Simulation summary

crystal  symmetry  method  remark  K/μ  longitudinal sound velocity v_L [km/s]  v_t [km/s]  mean sound speed [km/s]  T_Debye [K]  lower limit of lattice thermal conductivity [W/mK]
RuNi8S8  Fm-3m  DFT-r2SCAN  metallic, and in good metals electrons carry most of the heat  2.15  6.32  3.39  3.78  462  1.2